At the rev-vdW-DF2 level, orthorhombic Al<sub>6</sub>Ru (Cmcm) (remark: has imaginary modes) shows a highest phonon frequency, without LO-TO splitting of 436 cm-1, a zero-point energy of 0.042 eV/atom and a vibrational entropy at 298 K per mole of formula units of 188.0 J/(mol K).
At the rev-vdW-DF2 level, orthorhombic BNi<sub>3</sub> (Pnma) shows a highest phonon frequency, without LO-TO splitting of 632 cm-1, a zero-point energy of 0.052 eV/atom and a vibrational entropy at 298 K per mole of formula units of 93.2 J/(mol K).
At the rev-vdW-DF2 level, tetragonal Al<sub>3</sub>Ru<sub>2</sub> (I4/mmm) shows a highest phonon frequency, without LO-TO splitting of 411 cm-1, a zero-point energy of 0.046 eV/atom and a vibrational entropy at 298 K per mole of formula units of 119.9 J/(mol K).
At the rev-vdW-DF2 level, B20 CoSi shows a highest phonon frequency, without LO-TO splitting of 441 cm-1, a zero-point energy of 0.051 eV/atom and a vibrational entropy at 298 K per mole of formula units of 42.5 J/(mol K).
At the rev-vdW-DF2 level, monoclinic Br<sub>3</sub>Ir (C2/m) (remark: has imaginary modes) shows a highest phonon frequency, without LO-TO splitting of 225 cm-1, a zero-point energy of 0.027 eV/atom and a vibrational entropy at 298 K per mole of formula units of 152.2 J/(mol K).
According to rev-vdW-DF2, rhombohedral Al<sub>4</sub>C<sub>3</sub> (R-3m) has a highest phonon frequency, without LO-TO splitting of 847 cm-1, a zero-point energy of 0.085 eV/atom and a vibrational entropy at 298 K per mole of formula units of 91.9 J/(mol K).
According to rev-vdW-DF2, orthorhombic Ru<sub>2</sub>Si<sub>3</sub> (Pbcn) has a highest phonon frequency, without LO-TO splitting of 500 cm-1, a zero-point energy of 0.050 eV/atom and a vibrational entropy at 298 K per mole of formula units of 114.4 J/(mol K).
According to rev-vdW-DF2, tetragonal AlPt<sub>3</sub> (P4/mbm) has a highest phonon frequency, without LO-TO splitting of 331 cm-1, a zero-point energy of 0.028 eV/atom and a vibrational entropy at 298 K per mole of formula units of 147.8 J/(mol K).
According to rev-vdW-DF2, monoclinic Br<sub>3</sub>MoO (P2<sub>1</sub>/c) (remark: open d shells are described poorly without a U) has a highest phonon frequency, without LO-TO splitting of 926 cm-1, a zero-point energy of 0.037 eV/atom and a vibrational entropy at 298 K per mole of formula units of 183.2 J/(mol K).
At the rev-vdW-DF2 level, orthorhombic Rh<sub>5</sub>Si<sub>3</sub> (Pbam) shows a highest phonon frequency, without LO-TO splitting of 421 cm-1, a zero-point energy of 0.039 eV/atom and a vibrational entropy at 298 K per mole of formula units of 235.7 J/(mol K).
At the rev-vdW-DF2 level, monoclinic C<sub>5</sub>Nb<sub>6</sub> shows a highest phonon frequency, without LO-TO splitting of 691 cm-1, a zero-point energy of 0.072 eV/atom and a vibrational entropy at 298 K per mole of formula units of 191.2 J/(mol K).
At the rev-vdW-DF2 level, Hf3P (P42/n) shows a highest phonon frequency, without LO-TO splitting of 332 cm-1, a zero-point energy of 0.030 eV/atom and a vibrational entropy at 298 K per mole of formula units of 141.4 J/(mol K).
According to rev-vdW-DF2, orthorhombic NbZn<sub>16</sub> (Cmcm) has a highest phonon frequency, without LO-TO splitting of 236 cm-1, a zero-point energy of 0.024 eV/atom and a vibrational entropy at 298 K per mole of formula units of 688.1 J/(mol K).
At the rev-vdW-DF2 level, VF3 (R-3c) (remark: open d shells are described poorly without a U) shows a highest phonon frequency, without LO-TO splitting of 501 cm-1, a zero-point energy of 0.055 eV/atom and a vibrational entropy at 298 K per mole of formula units of 86.5 J/(mol K).
At the rev-vdW-DF2 level, TaH2 (Fm-3m) shows a highest phonon frequency, without LO-TO splitting of 1416 cm-1, a zero-point energy of 0.161 eV/atom and a vibrational entropy at 298 K per mole of formula units of 45.3 J/(mol K).
According to rev-vdW-DF2, cubic HfZn<sub>22</sub> (Fd-3m) has a highest phonon frequency, without LO-TO splitting of 271 cm-1, a zero-point energy of 0.022 eV/atom and a vibrational entropy at 298 K per mole of formula units of 987.0 J/(mol K).